## orthorhombic MgCd2Te2S (Imm2)
PET-MAD-S 1.6 (machine-learned potential) results
mixing enthalpy with respect to Imm2 MgCd2S3 and Imm2 MgCd2Te3: 12.81 meV/atom